crystal, space group, system, theory, remark, result
zinc-blende GeSi, F-43m, Cr on Ge's site, r2SCAN with HSE06 band edges, "unreliable, as a larger cell changes the relaxation energy greatly; this method missed its lab check on levels", mean phonon energy of the q → q + 1 hole-capture transition with q = -1 26 meV
TiN(001)/HfO2(010)/TiN(001) heterostructure with HfO2 in the monoclinic phase, -, O atom (bonded to 2 Hf at 1.96 to 1.99 Å and 1 Ti at 2.06 Å; 2.0 Å into the monoclinic HfO2(010) from the electrode's outer plane) in a stack, PBEsol ΔSCF on r2SCAN geometries, "atoms' shifts narrowly missed their lab check; one small model of the interface; the stack has a lower, rebuilt form; the oxide's binding energies are probably too high", "O 1s binding energy relative to the Fermi level, calibrated to one measured line 531.03 eV"